PBEsol on HSE06 geometries gives the vacancy–H complex (V_Ga–Hᵢ) in gallium nitride (charge 0, spin 1, about Cs symmetry, nucleus: Ga with 4 N at 1.93 to 1.95 Å, 1.93 Å from the atom with the most spin, mean of 2 alike, the lower in isotropic coupling's size of 2 such) (remark: the isotropic part lacks core polarization) an A_iso(⁶⁹Ga) of -40.4 MHz and a ⁶⁹Ga anisotropic hyperfine parameter b (A∥ = a + 2b) of 0.86 MHz.